When non-crystalline tantalum zirconium aluminum lanthanum oxide (Zr/(Ta+Zr+Al+La) = 0.25, Al/(Ta+Zr+Al+La) = 0.23, La/(Ta+Zr+Al+La) = 0.18) is calculated with r2SCAN+rVV10 (remark: a learned potential made the glass), the mass per unit volume is 6.189 g/cm^3, the E is 107 GPa, the mean coordination of the cations is 5.92, the avg. bond length is 2.102 Å and the E_form is -3.37 eV/atom.